First-principles data

| Crystal | Space group | Functional | Remark | E$_f$ [eV/atom] |
|---|---|---|---|---|
| BaP$_3$ | #12 | TPSS | doubtful: it includes the strain energy of another functional's geometry | -0.77 |
| GeNa$_2$Se$_3$ | #14 | vdW-DF3-opt2 | doubtful: it includes the strain energy of another functional's geometry | -0.77 |